Simulation summary

Y2ScZn3 intermetallic (space group P4/mmm) was studied in DFT (r2SCAN), where its ε′(633 nm) equals 4.0 and its imaginary relative permittivity (2nk) at 633 nm equals 18.
BaCa2LaCo intermetallic (space group P4/mmm) was studied in DFT (r2SCAN), where its elastic modulus c11 equals 46.8 GPa, its elastic modulus c12 equals 1.7 GPa, its elastic modulus c13 equals 14.1 GPa, its elastic modulus c33 equals 49.6 GPa, its elastic modulus c44 equals 18.7 GPa and its elastic modulus c66 equals 9.6 GPa.